DFT results

We ran DFT (r2SCAN) on Al on Ga's site with added F near the interface of amorphous SiO2 on amorphous InGaZnO4 (model 2) (4.1 Å into the amorphous InGaZnO4 from interface 1) (remark: one site in one model; includes a wider rearrangement of the stack; not checked against measurements) and found that its binding energy relative to interstitial F 7.0 Å into amorphous InGaZnO$_{4}$, bound positive, Fermi level at the amorphous InGaZnO$_{4}$ valence band edge is 0.52 eV.